Pb4SnSSe4 (C2/m); DFT-r2SCAN; shortest distance between two atoms 3.007 Å
RuBiAs (P21/c); DFT-r2SCAN; shortest distance between two atoms 2.387 Å
La3Au2As4 (C2/m); DFT-r2SCAN; shortest distance between two atoms 2.562 Å
Au8CuGe2 (C2/m); DFT-PBEsol; shortest distance between two atoms 2.651 Å
Co2Ge3O8 (C2/m); DFT-HSE06; shortest distance between two atoms 1.851 Å
W2Ga2Al7 (C2/m); DFT-r2SCAN; shortest distance between two atoms 2.579 Å
ZrTe2 (C2/m); DFT-PBEsol; shortest distance between two atoms 2.876 Å
Ag2Cr2SnS6 (C2/m); DFT-r2SCAN; shortest distance between two atoms 2.349 Å
Zn2VO4 (C2/m); DFT-PBEsol; shortest distance between two atoms 1.864 Å
Sc2In3GaN6 (C2/m); DFT-r2SCAN; shortest distance between two atoms 2.139 Å
Pd5AuIn6 (P2/m); DFT-PBEsol; shortest distance between two atoms 2.766 Å
Hg3SSe2 (Cc); DFT-r2SCAN; shortest distance between two atoms 2.568 Å